Task: estimate the LDA result for B2 KF (remark: doubtful: it includes the strain energy of another functional's geometry).
Answer: E_f -2.8 eV/atom
Experiment gives KF (Fm-3m) a formation enthalpy of -563 kJ/mol (298 K).

Q: What does PBEsol give for hexagonal ScSH (P-6m2)?
A: The E_f is -1.5 eV/atom.

Task: estimate the WC result for orthorhombic ordered Mo0.5W0.5TlO4 (Immm) (remark: doubtful: it includes the strain energy of another functional's geometry).
Answer: E_f -1.4 eV/atom

Q: What does HSE06 give for hexagonal Cs3AuO (P63/mmc)?
A: The E_f is -0.7 eV/atom.

Task: estimate the PET-OMat-S (machine-learned potential) result for Hf2CoCuGe2 (P3m1).
Answer: E_f -0.6 eV/atom

Q: What does PBEsol give for Hf4AgPd3Cu4 (I4mm)?
A: The E_f is -0.4 eV/atom.

Task: estimate the MACE-MPA-0 (machine-learned potential) result for monoclinic Pd8Au3 (C2/m).
Answer: E_f -0.1 eV/atom

Task: estimate the SevenNet-0 (machine-learned potential) result for orthorhombic HfTi2SiO8 (Imm2).
Answer: E_f -3.0 eV/atom

Q: What does r²SCAN+rVV10 give for GeSe (Imm2)?
A: The E_f is -0.1 eV/atom.
Measurements on GeSe (Pnma) find a formation enthalpy of -50.3 kJ/mol, or -0.26066 eV/atom (298.15 K).

Q: What does r²SCAN give for tetragonal EuNiGe3 (I4mm)?
A: The E_f is -0.5 eV/atom.

Task: estimate the PET-OMAD-S (machine-learned potential) result for Pt9Ag5Au (Cm).
Answer: E_f 0.0 eV/atom

Q: What does MACE-MPA-0 (machine-learned potential) give for Rb4K2AsP (C2/m)?
A: The E_f is -0.2 eV/atom.